Simulation summary

We ran DFT (r2SCAN) on an O atom (bonded to 2 Ga and 1 Zn; 3.02 Å from the defect) at an O vacancy holding one H (charge +1; as H on metal; the missing O was bonded to 4 Zn; nearest metals Zn at 2.0 Å, Zn at 2.0 Å, Zn at 2.9 Å, Zn at 2.9 Å and Zn at 3.3 Å) in amorphous phase of In-Ga-Zn-O with 1:3:6 cation stoichiometry (remark: not checked against measurements; a learned potential made the glass; without the cell's charged background, about 0.2 eV higher per unit of positive charge; with the core hole its sign may differ) and found that its initial-state O 1s binding-energy shift (relative to its element's mean in the defect-free film) is -0.13 eV and its initial-state O 1s binding-energy shift (relative to the same atom without the defect) is -0.04 eV.
We ran DFT (r2SCAN) on an O atom (bonded to 3 In; 3.56 Å from the defect) at interstitial H (charge -1; as a hydroxyl; nearest metals Zn at 2.5 Å, Zn at 2.6 Å, Zn at 2.6 Å, Zn at 2.6 Å and In at 2.7 Å) in amorphous phase of In-Ga-Zn-O with 1:1:2 cation stoichiometry (remark: not checked against measurements; a learned potential made the glass; it may ionize in a larger cell; metals trap two of the electrons, and in HSE06 such forms are almost never as stable as charge +1; includes a lasting rearrangement of the glass; without the cell's charged background, about 0.2 eV higher per unit of positive charge; with the core hole its sign may differ) and found that its initial-state O 1s binding-energy shift (relative to its element's mean in the defect-free film) is -0.35 eV and its initial-state O 1s binding-energy shift (relative to the same atom without the defect) is -0.24 eV.
We ran DFT (r2SCAN) on an O atom (bonded to 4 Zn; 3.66 Å from the defect) at interstitial H (charge -1; as a hydroxyl; nearest metals Zn at 2.2 Å, Zn at 2.4 Å, In at 2.5 Å, Zn at 2.7 Å and In at 2.7 Å) in amorphous phase of In-Ga-Zn-O with 5:1:6 cation stoichiometry (remark: not checked against measurements; a learned potential made the glass; it may ionize in a larger cell; metals trap two of the electrons, and in HSE06 such forms are almost never as stable as charge +1; without the cell's charged background, about 0.2 eV higher per unit of positive charge; with the core hole its sign may differ) and found that its initial-state O 1s binding-energy shift (relative to its element's mean in the defect-free film) is -0.30 eV and its initial-state O 1s binding-energy shift (relative to the same atom without the defect) is -0.17 eV.
When an O atom (bonded to 3 In and 1 Zn; 3.63 Å from the defect) at an O vacancy (charge +2; the missing O was bonded to 3 In and 1 Zn; nearest metals In at 2.2 Å, In at 2.3 Å, Zn at 2.7 Å, In at 2.7 Å and In at 3.4 Å) in a-InZnO (In:Zn = 5:1) is calculated with DFT (r2SCAN) (remark: not checked against measurements; a learned potential made the glass; without the cell's charged background, about 0.2 eV higher per unit of positive charge; with the core hole its sign may differ), the initial-state O 1s binding-energy shift (relative to its element's mean in the defect-free film) is -0.03 eV and the initial-state O 1s binding-energy shift (relative to the same atom without the defect) is 0.03 eV.
We ran DFT (r2SCAN) on an O atom (bonded to 2 In and 1 Ga; 3.17 Å from the defect) at an O vacancy with one H 2.1 Å away (charge -1; as H on metal; the missing O was bonded to 1 In and 2 Ga; the metals nearest to the vacant site are Ga at 1.4 Å, In at 1.7 Å, Ga at 2.5 Å, Ga at 3.4 Å and Ga at 3.4 Å) in a-InGaO (In:Ga = 1:1) (remark: not checked against measurements; a learned potential made the glass; the structure isn't a minimum in HSE06; metals trap two of the electrons, and in HSE06 such forms are almost never as stable as charge +1; without the cell's charged background, about 0.2 eV higher per unit of positive charge; with the core hole its sign may differ) and found that its initial-state O 1s binding-energy shift (relative to its element's mean in the defect-free film) is -0.43 eV and its initial-state O 1s binding-energy shift (relative to the same atom without the defect) is -0.11 eV.
When the model's only O atom bonded to two Al and two Hf in the amorphous Al2O3 in a stack of all-amorphous HfO₂-on-Al₂O₃ stack is calculated with PBEsol on HSE06 geometries (remark: atoms' shifts narrowly missed their lab check; one small model of the interface), the initial-state O 1s binding-energy shift (relative to the mean line inside the amorphous Al2O3) is 0.21 eV.
When an O atom (bonded to 3 In and 1 Zn; 2.81 Å from the defect) at interstitial H (charge -1; as H on metal; nearest metals In at 1.9 Å, In at 2.0 Å, Zn at 2.9 Å, In at 3.1 Å and In at 3.1 Å) in amorphous In-Zn oxide (In:Zn = 2:1) is calculated with DFT (r2SCAN) (remark: not checked against measurements; a learned potential made the glass; usually not the lowest form at this charge; without the cell's charged background, about 0.2 eV higher per unit of positive charge; with the core hole its sign may differ), the initial-state O 1s binding-energy shift (relative to its element's mean in the defect-free film) is -0.10 eV and the initial-state O 1s binding-energy shift (relative to the same atom without the defect) is 0.00 eV.
When an O atom (bonded to 2 Ga and 1 Zn; 3.21 Å from the defect) at an O vacancy with one H 2.1 Å away (charge -1; as H on metal; the missing O was bonded to 3 Ga; the metals nearest to the vacant site are Ga at 1.5 Å, Ga at 1.6 Å, Ga at 2.1 Å, Ga at 3.2 Å and Zn at 3.3 Å) in a-GaZnO (Ga:Zn = 5:1) is calculated with DFT (r2SCAN) (remark: not checked against measurements; a learned potential made the glass; metals trap two of the electrons; without the cell's charged background, about 0.2 eV higher per unit of positive charge; with the core hole its sign may differ), the initial-state O 1s binding-energy shift (relative to its element's mean in the defect-free film) is -0.34 eV and the initial-state O 1s binding-energy shift (relative to the same atom without the defect) is -0.02 eV.
When an O atom (bonded to 1 Ga and 2 Zn; 3.47 Å from the defect) at an O vacancy (charge +2; the missing O was bonded to 4 Zn; nearest metals Zn at 2.1 Å, Zn at 2.6 Å, Zn at 2.7 Å, Zn at 2.8 Å and Zn at 3.4 Å) in a-GaZnO (Ga:Zn = 1:5) is calculated with DFT (r2SCAN) (remark: not checked against measurements; a learned potential made the glass; without the cell's charged background, about 0.2 eV higher per unit of positive charge; with the core hole its sign may differ), the initial-state O 1s binding-energy shift (relative to its element's mean in the defect-free film) is -0.18 eV and the initial-state O 1s binding-energy shift (relative to the same atom without the defect) is 0.04 eV.
When an O atom (bonded to 2 In and 2 Zn; 3.48 Å from the defect) at an O vacancy (charge +2; the missing O was bonded to 2 In and 2 Zn; nearest metals In at 2.2 Å, Zn at 2.2 Å, In at 2.3 Å, Zn at 2.8 Å and Zn at 3.4 Å) in a-InZnO (In:Zn = 1:2) is calculated with DFT (r2SCAN) (remark: not checked against measurements; a learned potential made the glass; without the cell's charged background, about 0.2 eV higher per unit of positive charge; with the core hole its sign may differ), the initial-state O 1s binding-energy shift (relative to its element's mean in the defect-free film) is -0.15 eV and the initial-state O 1s binding-energy shift (relative to the same atom without the defect) is -0.30 eV.
When an O atom (bonded to 1 In and 2 Ga; 2.63 Å from the defect) at interstitial H (charge -1; as H on metal; nearest metals Ga at 1.6 Å, In at 2.3 Å, Ga at 3.0 Å, In at 3.1 Å and Ga at 3.2 Å) in a-InGaO (In:Ga = 1:5) is calculated with DFT (r2SCAN) (remark: not checked against measurements; a learned potential made the glass; usually not the lowest form at this charge; without the cell's charged background, about 0.2 eV higher per unit of positive charge; with the core hole its sign may differ), the initial-state O 1s binding-energy shift (relative to its element's mean in the defect-free film) is 0.09 eV and the initial-state O 1s binding-energy shift (relative to the same atom without the defect) is 0.07 eV.
We ran DFT (r2SCAN) on an O atom (bonded to 1 In and 2 Ga; 2.99 Å from the defect) at an O vacancy (charge 0; the missing O was bonded to 1 Ga and 2 Zn; nearest metals Zn at 1.5 Å, Ga at 1.7 Å, Zn at 1.9 Å, Ga at 3.2 Å and In at 3.6 Å) in amorphous phase of In-Ga-Zn-O with 1:4:1 cation stoichiometry (remark: not checked against measurements; a learned potential made the glass; includes a lasting rearrangement of the glass; with the core hole its sign may differ) and found that its initial-state O 1s binding-energy shift (relative to its element's mean in the defect-free film) is -0.21 eV and its initial-state O 1s binding-energy shift (relative to the same atom without the defect) is 0.10 eV.
When an O atom (bonded to 2 In, 1 Ga and 1 Zn; to 1 In, 1 Ga and 1 Zn without the defect; 2.15 Å from the defect) at interstitial H (charge -1; as a hydroxyl; nearest metals Zn at 2.6 Å, Zn at 2.6 Å, In at 2.6 Å, In at 2.6 Å and Ga at 2.7 Å) in amorphous phase of In-Ga-Zn-O with 5:1:3 cation stoichiometry is calculated with DFT (r2SCAN) (remark: not checked against measurements; a learned potential made the glass; metals trap two of the electrons, and in HSE06 such forms are almost never as stable as charge +1; includes a lasting rearrangement of the glass; without the cell's charged background, about 0.2 eV higher per unit of positive charge; with the core hole its sign may differ), the initial-state O 1s binding-energy shift (relative to its element's mean in the defect-free film) is 0.33 eV and the initial-state O 1s binding-energy shift (relative to the same atom without the defect) is -0.14 eV.
When an O atom (bonded to 2 In and 1 Ga; 2.83 Å from the defect) at an O vacancy holding one H (charge -1; as H on metal; the missing O was bonded to 1 In and 2 Ga; nearest metals Ga at 1.7 Å, Ga at 2.1 Å, Ga at 2.5 Å, In at 3.2 Å and In at 3.4 Å) in amorphous phase of In-Ga-Zn-O with 1:2:1 cation stoichiometry is calculated with DFT (r2SCAN) (remark: not checked against measurements; a learned potential made the glass; metals trap two of the electrons, and in HSE06 such forms are almost never as stable as charge +1; includes a lasting rearrangement of the glass; without the cell's charged background, about 0.2 eV higher per unit of positive charge; with the core hole its sign may differ), the initial-state O 1s binding-energy shift (relative to its element's mean in the defect-free film) is -0.26 eV and the initial-state O 1s binding-energy shift (relative to the same atom without the defect) is -0.03 eV.
We ran DFT (r2SCAN) on an O atom (bonded to 2 In, 1 Ga and 1 Zn; 2.65 Å from the defect) at an O vacancy holding one H (charge -1; as H on metal; the missing O was bonded to 1 Ga and 3 Zn; nearest metals Zn at 1.6 Å, Zn at 1.8 Å, Ga at 1.9 Å, Zn at 2.0 Å and In at 3.4 Å) in amorphous InGaZnO4 (remark: not checked against measurements; a learned potential made the glass; metals trap two of the electrons, and in HSE06 such forms are almost never as stable as charge +1; without the cell's charged background, about 0.2 eV higher per unit of positive charge; with the core hole its sign may differ) and found that its initial-state O 1s binding-energy shift (relative to its element's mean in the defect-free film) is 0.46 eV and its initial-state O 1s binding-energy shift (relative to the same atom without the defect) is -0.05 eV.
We ran DFT (r2SCAN) on an O atom (bonded to 2 In, 1 Ga and 1 Zn; to 1 In, 1 Ga and 1 Zn without the defect; 3.67 Å from the defect) at interstitial H (charge +1; as a hydroxyl; nearest metals Ga at 2.5 Å, In at 2.7 Å, Zn at 2.8 Å, Ga at 3.1 Å and In at 3.1 Å) in amorphous phase of In-Ga-Zn-O with 3:2:1 cation stoichiometry (remark: not checked against measurements; a learned potential made the glass; includes a lasting rearrangement of the glass; without the cell's charged background, about 0.2 eV higher per unit of positive charge; with the core hole its sign may differ) and found that its initial-state O 1s binding-energy shift (relative to its element's mean in the defect-free film) is 0.40 eV and its initial-state O 1s binding-energy shift (relative to the same atom without the defect) is 0.90 eV.
When an O atom (bonded to 2 In and 1 Ga; 2.43 Å from the defect) at an O vacancy holding two H (charge 0; as two H on metals; the missing O was bonded to 2 Ga; nearest metals Ga at 1.7 Å, Ga at 1.9 Å, Ga at 2.6 Å, In at 3.4 Å and In at 3.5 Å) in a-InGaO (In:Ga = 1:2) is calculated with DFT (r2SCAN) (remark: not checked against measurements; a learned potential made the glass; includes a lasting rearrangement of the glass; with the core hole its sign may differ), the initial-state O 1s binding-energy shift (relative to its element's mean in the defect-free film) is -0.17 eV and the initial-state O 1s binding-energy shift (relative to the same atom without the defect) is 0.17 eV.
We ran DFT (r2SCAN) on an O atom (bonded to 2 In and 1 Ga; to 3 In and 1 Ga without the defect; 2.56 Å from the defect) at an O vacancy (charge +2; the missing O was bonded to 3 In and 1 Ga; nearest metals Ga at 2.2 Å, In at 2.3 Å, In at 2.8 Å and Ga at 3.9 Å) in amorphous phase of In-Ga-Zn-O with 10:1:1 cation stoichiometry (remark: not checked against measurements; a learned potential made the glass; includes a lasting rearrangement of the glass; without the cell's charged background, about 0.2 eV higher per unit of positive charge; with the core hole its sign may differ) and found that its initial-state O 1s binding-energy shift (relative to its element's mean in the defect-free film) is 0.05 eV and its initial-state O 1s binding-energy shift (relative to the same atom without the defect) is -0.04 eV.
We ran DFT (r2SCAN) on an O atom (bonded to 4 Zn; 1.95 Å from the defect) at an O vacancy (charge +2; the missing O was bonded to 1 Ga and 2 Zn; nearest metals Zn at 2.1 Å, Zn at 2.1 Å, Ga at 2.5 Å, Zn at 2.9 Å and Zn at 3.3 Å) in a-GaZnO (Ga:Zn = 1:2) (remark: not checked against measurements; a learned potential made the glass; includes a lasting rearrangement of the glass; without the cell's charged background, about 0.2 eV higher per unit of positive charge; with the core hole its sign may differ) and found that its initial-state O 1s binding-energy shift (relative to its element's mean in the defect-free film) is 0.26 eV and its initial-state O 1s binding-energy shift (relative to the same atom without the defect) is 0.15 eV.
We ran DFT (r2SCAN) on an O atom (bonded to 1 Ga and 3 Zn; to 1 Ga and 2 Zn without the defect; 3.02 Å from the defect) at an O vacancy holding two H (charge 0; as two H on metals; the missing O was bonded to 2 Ga and 1 Zn; nearest metals Ga at 1.7 Å, Ga at 2.9 Å, Ga at 3.1 Å, Zn at 3.6 Å and Ga at 3.7 Å) in amorphous Ga-Zn oxide (Ga:Zn = 1:1) (remark: not checked against measurements; a learned potential made the glass; includes a lasting rearrangement of the glass; with the core hole its sign may differ) and found that its initial-state O 1s binding-energy shift (relative to its element's mean in the defect-free film) is -0.27 eV and its initial-state O 1s binding-energy shift (relative to the same atom without the defect) is -0.03 eV.
When an O atom (bonded to 3 Ga; 3.99 Å from the defect) at interstitial H (charge -1; as H on metal; nearest metals Ga at 1.5 Å, Ga at 2.5 Å, Ga at 2.8 Å, Ga at 3.2 Å and Ga at 3.4 Å) in amorphous Ga2O3 is calculated with DFT (r2SCAN) (remark: not checked against measurements; a learned potential made the glass; usually not the lowest form at this charge; without the cell's charged background, about 0.2 eV higher per unit of positive charge; with the core hole its sign may differ), the initial-state O 1s binding-energy shift (relative to its element's mean in the defect-free film) is -0.56 eV and the initial-state O 1s binding-energy shift (relative to the same atom without the defect) is -0.67 eV.
When an O atom (bonded to 4 Zn; 3.08 Å from the defect) at interstitial H (charge +1; as a hydroxyl; nearest metals Zn at 2.2 Å, Zn at 2.3 Å, Zn at 2.5 Å, Zn at 2.8 Å and Zn at 2.9 Å) in a-InZnO (In:Zn = 1:5) is calculated with DFT (r2SCAN) (remark: not checked against measurements; a learned potential made the glass; without the cell's charged background, about 0.2 eV higher per unit of positive charge; with the core hole its sign may differ), the initial-state O 1s binding-energy shift (relative to its element's mean in the defect-free film) is -0.03 eV and the initial-state O 1s binding-energy shift (relative to the same atom without the defect) is 0.14 eV.
When an O atom (bonded to 4 Zn; 3.97 Å from the defect) at interstitial H (charge -1; as a hydroxyl; nearest metals Zn at 2.4 Å, Zn at 2.7 Å, Zn at 2.7 Å, In at 2.8 Å and In at 2.9 Å) in amorphous In-Zn oxide (In:Zn = 1:3) is calculated with DFT (r2SCAN) (remark: not checked against measurements; a learned potential made the glass; it may ionize in a larger cell; metals trap two of the electrons, and in HSE06 such forms are almost never as stable as charge +1; includes a lasting rearrangement of the glass; without the cell's charged background, about 0.2 eV higher per unit of positive charge; with the core hole its sign may differ), the initial-state O 1s binding-energy shift (relative to its element's mean in the defect-free film) is 0.09 eV and the initial-state O 1s binding-energy shift (relative to the same atom without the defect) is -0.01 eV.
We ran DFT (r2SCAN) on an O atom (bonded to 2 In, 1 Ga and 1 Zn; 2.92 Å from the defect) at interstitial H (charge -1; as H on metal; nearest metals Ga at 1.6 Å, In at 2.8 Å, In at 3.1 Å, In at 3.3 Å and Ga at 3.3 Å) in amorphous phase of In-Ga-Zn-O with 4:1:1 cation stoichiometry (remark: not checked against measurements; a learned potential made the glass; usually not the lowest form at this charge; without the cell's charged background, about 0.2 eV higher per unit of positive charge; with the core hole its sign may differ) and found that its initial-state O 1s binding-energy shift (relative to its element's mean in the defect-free film) is -0.09 eV and its initial-state O 1s binding-energy shift (relative to the same atom without the defect) is -0.44 eV.
When an O atom (neighbours In at 2.10 Å (which has 6 O), In at 2.18 Å (6 O), In at 2.20 Å (4 O), In at 2.22 Å (6 O); 2.53 Å from the defect) at interstitial H (charge -1; as H on metal; nearest metals In at 1.8 Å, In at 2.3 Å, Ga at 2.5 Å, In at 3.2 Å and Ga at 3.5 Å) in a-InGaO (In:Ga = 2:1) is calculated with DFT (r2SCAN) (remark: not checked against measurements; a learned potential made the glass; usually not the lowest form at this charge; without the cell's charged background, about 0.2 eV higher per unit of positive charge; with the core hole its sign may differ), the initial-state O 1s binding-energy shift (relative to its element's mean in the defect-free film) is -0.57 eV and the initial-state O 1s binding-energy shift (relative to the same atom without the defect) is -0.58 eV.
When an O atom (bonded to 1 In, 1 Ga and 2 Zn; 3.94 Å from the defect) at interstitial H (charge -1; as a hydroxyl; nearest metals Zn at 2.5 Å, In at 2.7 Å, In at 2.8 Å, In at 3.0 Å and Zn at 3.1 Å) in amorphous phase of In-Ga-Zn-O with 2:1:2 cation stoichiometry is calculated with DFT (r2SCAN) (remark: not checked against measurements; a learned potential made the glass; metals trap two of the electrons, and in HSE06 such forms are almost never as stable as charge +1; includes a lasting rearrangement of the glass; without the cell's charged background, about 0.2 eV higher per unit of positive charge; with the core hole its sign may differ), the initial-state O 1s binding-energy shift (relative to its element's mean in the defect-free film) is 0.08 eV and the initial-state O 1s binding-energy shift (relative to the same atom without the defect) is -0.21 eV.
We ran DFT (r2SCAN) on an O atom (bonded to 2 In and 1 Ga; 2.88 Å from the defect) at an O vacancy (charge +2; the missing O was bonded to 4 In; nearest metals In at 2.5 Å, In at 2.6 Å, In at 2.7 Å, In at 2.8 Å and Ga at 2.9 Å) in a-InGaO (In:Ga = 3:1) (remark: not checked against measurements; a learned potential made the glass; without the cell's charged background, about 0.2 eV higher per unit of positive charge; with the core hole its sign may differ) and found that its initial-state O 1s binding-energy shift (relative to its element's mean in the defect-free film) is 0.31 eV and its initial-state O 1s binding-energy shift (relative to the same atom without the defect) is 0.04 eV.
When an O atom (bonded to 4 In; 3.51 Å from the defect) at an O vacancy holding one H (charge -1; as H on metal; the missing O was bonded to 4 In; nearest metals In at 2.2 Å, In at 2.3 Å, In at 2.5 Å, In at 2.6 Å and Ga at 3.5 Å) in amorphous phase of In-Ga-Zn-O with 3:1:1 cation stoichiometry is calculated with DFT (r2SCAN) (remark: not checked against measurements; a learned potential made the glass; it may ionize in a larger cell; metals trap two of the electrons, and in HSE06 such forms are almost never as stable as charge +1; without the cell's charged background, about 0.2 eV higher per unit of positive charge; with the core hole its sign may differ), the initial-state O 1s binding-energy shift (relative to its element's mean in the defect-free film) is 0.44 eV and the initial-state O 1s binding-energy shift (relative to the same atom without the defect) is 0.02 eV.
We ran DFT (r2SCAN) on an O atom (bonded to 2 Ga and 1 Zn; 3.43 Å from the defect) at an O vacancy holding one H (charge +1; as H on metal; the missing O was bonded to 2 In and 1 Ga; nearest metals In at 1.9 Å, In at 2.1 Å, Ga at 2.8 Å, Zn at 3.3 Å and Ga at 3.4 Å) in amorphous phase of In-Ga-Zn-O with 1:3:2 cation stoichiometry (remark: not checked against measurements; a learned potential made the glass; without the cell's charged background, about 0.2 eV higher per unit of positive charge; with the core hole its sign may differ) and found that its initial-state O 1s binding-energy shift (relative to its element's mean in the defect-free film) is 0.09 eV and its initial-state O 1s binding-energy shift (relative to the same atom without the defect) is 0.04 eV.
When an O atom (bonded to 1 In and 2 Ga; 3.59 Å from the defect) at an O vacancy (charge +2; the missing O was bonded to 2 In, 1 Ga and 1 Zn; nearest metals In at 2.3 Å, Zn at 2.3 Å, In at 2.9 Å, Ga at 2.9 Å and Ga at 3.4 Å) in amorphous phase of In-Ga-Zn-O with 2:3:1 cation stoichiometry is calculated with DFT (r2SCAN) (remark: not checked against measurements; a learned potential made the glass; without the cell's charged background, about 0.2 eV higher per unit of positive charge; with the core hole its sign may differ), the initial-state O 1s binding-energy shift (relative to its element's mean in the defect-free film) is 0.04 eV and the initial-state O 1s binding-energy shift (relative to the same atom without the defect) is -0.23 eV.
When an O atom (bonded to 2 In and 2 Zn; 3.13 Å from the defect) at an O vacancy (charge 0; the missing O was bonded to 3 In; nearest metals In at 2.0 Å, In at 2.3 Å, In at 2.6 Å, Zn at 3.2 Å and Zn at 3.3 Å) in a-InZnO (In:Zn = 1:1) is calculated with DFT (r2SCAN) (remark: not checked against measurements; a learned potential made the glass; it may ionize in a larger cell; with the core hole its sign may differ), the initial-state O 1s binding-energy shift (relative to its element's mean in the defect-free film) is 0.25 eV and the initial-state O 1s binding-energy shift (relative to the same atom without the defect) is 0.15 eV.
When an O atom (bonded to 3 Ga; 2.63 Å from the defect) at an O vacancy holding one H (charge -1; as H on metal; the missing O was bonded to 2 Ga and 2 Zn; nearest metals Ga at 1.8 Å, Zn at 2.1 Å, Zn at 2.1 Å, Ga at 2.4 Å and Ga at 3.3 Å) in a-GaZnO (Ga:Zn = 2:1) is calculated with DFT (r2SCAN) (remark: not checked against measurements; a learned potential made the glass; metals trap two of the electrons; includes a lasting rearrangement of the glass; without the cell's charged background, about 0.2 eV higher per unit of positive charge; with the core hole its sign may differ), the initial-state O 1s binding-energy shift (relative to its element's mean in the defect-free film) is 0.28 eV and the initial-state O 1s binding-energy shift (relative to the same atom without the defect) is -0.16 eV.